We ran PBEsol ΔSCF on r²SCAN+rVV10 geometries on a C atom (in C5O5W; bonded to O and W, and to 2 Ru of the surface) of the adsorbed product of the step W(CO)6 → W(CO)5* + CO* on bare Ru(0001) surface (adsorption density 0.99 nm⁻²) (remark: its lab check passed, but had no case like this; the product may have lower forms) and found that its C 1s core-level binding energy relative to E$_{F}$ (calibrated against one experimental peak) is 285.58 eV.
We ran HSE06 ΔSCF on r²SCAN+rVV10 geometries on a C atom (bonded to H and 2 C; one of 3 alike) of intact adsorbed pyridine on clean (1-102) face of Al$_{2}$O$_{3}$ in the alpha phase (adsorption density 0.82 nm⁻²) and found that its BE(C 1s) relative to E$_{vac}$ of the surface prior to adsorption (single-line experimental calibration) is 291.21 eV.